Calculated properties

| compound | symmetry | case | functional | remark | result |
|---|---|---|---|---|---|
| monoclinic HfO2 | P21/c | W on Hf's site next to a vacancy of Hf, charge -3, spin 1/2, about C1 symmetry, nucleus: Hf with 7 O at 1.92 to 2.32 Å, 3.98 Å from the atom with the most spin | PBEsol on HSE06 geometries | hardly checked against measurements for such a metal; the isotropic part lacks core polarization | ¹⁷⁷Hf Fermi contact hyperfine interaction 5.42 MHz; ¹⁷⁷Hf anisotropic hyperfine parameter b (A∥ = a + 2b) 0.40 MHz |
| Sn in place of one Ti atom in the top plane of the Ti(0001) surface | - | - | r2SCAN+rVV10 on rescaled rev-vdW-DF2 geometries | the same calculation in rev-vdW-DF2 missed its lab check on pure metals; magnetic, but relaxed without spin; reference state: magnetic, but relaxed without spin | E_segr from a like site at 4.5 Å depth to this site (negative if exothermic) -1.35 eV |
| InF₃ in its bulk form | R-3c | etch reaction InF3(s) + 3 CH3SH(g) → In(SCH3)3(g) + 3 HF(g) | ωB97M-V//r2SCAN+rVV10 | only r2SCAN+rVV10 has a lab check's verdict | overall ΔE per removed atom 2.49 eV |
| Nb on Ru's site in amorphous Ru72B28 | - | mean over sites | RPBE on r2SCAN geometries | not checked against measurements; a learned potential made the glass; some hops differ from the host atom's; only 2 sites gave a value; sites were chosen for an easy hop of the host's atom | binding energy with an adjacent ruthenium vacancy, positive when binding is favorable 0.21 eV |
| Al | Fm-3m | La migration by the vacancy mechanism, on Al's site, paired with a vacancy of Al | r2SCAN | - | La magnetic moment in the lowest-energy configuration 0 Bohr magnetons; defect relaxation volume in the ground state 20.4 Å^3; shortest La-Al distance in the lowest-energy state 2.93 angstrom |
| aqueous half-reaction [TiF(OH)4(H2O)]⁻ + e⁻ ⇌ [TiF(OH)4]²⁻ + H2O | - | - | PBE0-D3(BJ)/SMD//B3LYP-D4 with 12 explicit outer waters | the method's mean absolute error on like measurements is 0.19 V | standard reduction potential on the SHE scale -0.94 V |
| SiO₂(101) (α-cristobalite, 4.9 single silanols/nm²) | - | band of the bend of OH bonded to Hf and Si (one mode per cell) at the reacting site after the step O-HfCl3* + HCOOH → O-HfCl2(O2CH)* + HCl (earlier: HfCl4 binds at O-H and loses Cl as HCl), slab model with a cell area of 1.6 nm² | rev-vdW-DF2 | not checked against measurements; the product may have lower forms | surface-normal component of the infrared intensity per cell 100 km/mol |
| near-interface O vacancy in GeO₂/Ge(001) | - | 0.6 Å into the amorphous GeO2 from interface 1, total charge 0, reaction: among the atoms of Ge-Ge + NH3, a step that breaks N-H and forms Ge-H | r2SCAN | one path at one site in one model; an end point may not be fully relaxed; the path dips below its start; not checked against measurements | initial-state energy relative to the isolated neutral site and gas-phase NH₃ -0.60 eV |
| a-Si₂N₂O terminated by NH₂ (1.7 nm⁻²), OH (3.4 nm⁻²) and NH (3.4 nm⁻²) | - | O atom (in O2; bonded to O; accepting an H bond from N) of reacted O3 (split into O2 (on Si) and H2NO (with NH2 from the slab, with no bond to the surface)), adsorbate coverage of 0.85 per nm² | PBEsol ΔSCF on r2SCAN+rVV10 geometries | its lab check passed, but had no case like this; one small patch, and a learned potential made the glass; the surface is metastable, as it has a lower form; other products may be lower; less sure, as electrons probably drifted into a level that the hole pulls down | O 1s core ionization energy (relative to the vacuum level of the surface with no adsorbate, calibrated using one experimental peak) 537.15 eV; O 1s relative binding energy (substrate line set to zero) 0.81 eV |
| amorphous Al2O3 with 7.2 OH per nm² | - | Mo atom (bonded to 5 Cl, and to O of the surface) of intact adsorbed MoCl5, coverage 0.90 per nm² | r2SCAN+rVV10 | one small patch, and a learned potential made the glass; the surface is metastable, as it has a lower form | smallest bonded Mo–Cl distance 2.23 angstrom; maximum Mo–Cl bond length 2.37 angstrom; length of the Mo-O bond to the substrate 2.09 angstrom; perpendicular height above the outermost heavy atom of the adsorbate-free substrate 1.1 angstrom |
| O in a subsurface interstitial site of stepped Ir(211) | - | most favorable subsurface site in the 2.15–4.3 Å depth range for the most weakly adsorbed atom at a coverage of 15.1 O atoms per nm² (11 per supercell), the rest left on the surface | rev-vdW-DF2 | - | largest atomic displacement in the host lattice caused by all the cell's oxygen atoms together 0.74 angstrom; lattice distortion energy of the host per cell, induced by all O atoms together 5.04 eV |
| gaseous VH | - | name: vanadium monohydride | binary-encounter-Bethe (BEB) theory on G0W0 levels//ωB97X-D3(BJ) | not checked against measurements | peak total electron-impact ionisation cross-section 5.81 Å²; peak position of the electron-impact ionization cross section 63 eV |
| reaction Ru(dmbd)(CO)3* → Ru(CH3C(CH2)C(CH2)CH2)(CO)3* + H* on Al-terminated RuAl(100) precovered with 6.2 CH3 per nm² | - | 1.61 nm² cell, dmbd: 2,3-dimethylbutadiene | harmonic transition-state theory on optB88-vdW//rev-vdW-DF2 | the same calculation in rev-vdW-DF2 missed its lab check on clean surfaces' barriers; the barrier may be too high, as the path starts above the reactants' lowest state; may be too fast, as any rise to the separated fragments isn't counted | 200 °C forward rate constant, log10(k/s⁻¹) -10.8; 300 °C forward rate constant, log10(k/s⁻¹) -7.2; 400 °C forward rate constant, log10(k/s⁻¹) -4.6; log10 of the reactive uptake coefficient at 300 °C, excluding site blocking by the layer -18.3 |
| Zn substituting for Hf near the a-HfO₂/a-In₃GaZn₂O₈ interface | - | site in the amorphous HfO₂ film, 1.7 Å off interface 2, CN = 6 (O) | HSE06 | one site in one model; a metastable level; involves a charge at which the stack's own anions bond to each other; not converged with the cell's size; this method missed its lab check; includes rebonding | configuration-coordinate difference ΔQ between the +2 and +1 charge states 9.6 amu^½ Å |
| SiH₃CH₃ on NiSi(111) (Ni/Si termination) precovered by 1,4-diisopropyl-1,4-diazabutadiene at 0.6 per nm² | - | 1.54 nm² cell, iPr-dad: 1,4-diisopropyl-1,4-diazabutadiene | optB88-vdW//rev-vdW-DF2 | the same calculation in rev-vdW-DF2 missed its lab check on clean surfaces; an adsorbed state may be short-lived | Ead (negative = bound) -0.46 eV |
| zinc(II) selenide (ZnSe) | - | vacancy on the Se sublattice, net spin moment: 0 μB for charge +2, 1 μB for charge +1 | DD-r2SCAN | one charge is never the lowest (negative U); such values missed their lab check | reorganization energy in charge state +2, from the optimized geometry of charge state +1 1.10 eV |